| Formula | Space group | Case | Theory | Remark | Result |
|---|---|---|---|---|---|
| α-aluminum oxide | R-3c, No. 167 | O vacancy defect, charge +1, spin 1/2, about C2 symmetry, nucleus: O with 4 Al at 1.83 to 2.02 Å, 3.48 Å from the atom with the most spin, mean of 2 alike | r2SCAN on HSE06 geometries | - | quadrupole coupling eQVzz/h of ¹⁷O 2.16 MHz; net spin on the atom (in its Voronoi cell) 0.024 electrons |
| alpha-quartz silicon dioxide | - | S atom occupying an O lattice site, charge +1, spin 1/2, about C1 symmetry, nucleus: O with 2 Si at 1.58 to 1.63 Å, 3.01 Å from the atom with the most spin | r2SCAN on HSE06 geometries | - | quadrupole coupling eQVzz/h of ¹⁷O -5.06 MHz; net spin on the atom (in its Voronoi cell) 0.036 electrons |
| monoclinic gallium(III) oxide | - | Ga vacancy defect complexed with a Ge atom occupying a Ga lattice site, charge -1, spin 1/2, on the Ga site with 4 O at a mean 1.84 Å and the Ga site with 4 O at a mean 1.84 Å, about Cs symmetry, nucleus: O with 3 Ga at 2.01 to 2.07 Å, with the most spin | r2SCAN on HSE06 geometries | this charge is never the stable one | quadrupole coupling eQVzz/h of ¹⁷O -12.4 MHz; net spin on the atom (in its Voronoi cell) 0.785 electrons |
| monoclinic hafnia | P2<sub>1</sub>/c, No. 14 | Cu atom occupying a Hf lattice site, charge -1, spin 1, about C1 symmetry, nucleus: O with 1 Cu at 1.95 Å and 2 Hf at 2.05 to 2.06 Å, 1.95 Å from the atom with the most spin | r2SCAN on HSE06 geometries | the ground state is unsure | quadrupole coupling eQVzz/h of ¹⁷O -5.11 MHz; net spin on the atom (in its Voronoi cell) 0.268 electrons |
| ordered Hf<sub>0.5</sub>Zr<sub>0.5</sub>O<sub>2</sub> | Pc, No. 7 | Fe atom occupying a Hf lattice site, polar orthorhombic phase, Hf and Zr in alternate (001) planes, charge +2, spin 2, about C1 symmetry, nucleus: O with 1 Fe at 1.79 Å, 1 Zr at 2.53 Å and 1 Hf at 2.78 Å, 1.79 Å from the atom with the most spin | r2SCAN on HSE06 geometries | a lower, rearranged state exists; the ground state is unsure; the sign means little, as η is near 1 | quadrupole coupling eQVzz/h of ¹⁷O 6.71 MHz |
| rutile titania | P4<sub>2</sub>/mnm, No. 136 | Mg atom occupying a Ti lattice site, charge -1, spin 1/2, about Cs symmetry, nucleus: O with 3 Ti at 1.93 to 1.99 Å, 2.72 Å from the atom with the most spin, mean of 2 alike | r2SCAN on HSE06 geometries | this charge is never the stable one | quadrupole coupling eQVzz/h of ¹⁷O 1.49 MHz; net spin on the atom (in its Voronoi cell) 0.040 electrons |
| HfSiO4 | I41/amd | vacancy of O, charge +1, spin 1/2, about Cs symmetry, nucleus: O with 1 Si at 1.61 Å and 2 Hf at 2.22 to 2.23 Å, 1.61 Å from the atom with the most spin | r2SCAN on HSE06 geometries | this charge is never the stable one | quadrupole coupling eQVzz/h of ¹⁷O 3.54 MHz; net spin on the atom (in its Voronoi cell) 0.085 electrons |
| monoclinic zirconium dioxide | P2<sub>1</sub>/c, No. 14 | Zr vacancy defect complexed with an O vacancy defect, charge -1, spin 1/2, on the O site with 3 Zr at a mean 2.09 Å, about C1 symmetry, nucleus: O with 4 Zr at 2.16 to 2.29 Å, 2.76 Å from the atom with the most spin | r2SCAN on HSE06 geometries | this charge is never the stable one | quadrupole coupling eQVzz/h of ¹⁷O -0.83 MHz; net spin on the atom (in its Voronoi cell) 0.021 electrons |